Zr₂CO [R-3m, #166], -0.5% uniaxial strain along [0001] | AM05 | atomic volume: 12.3 Å^3/atom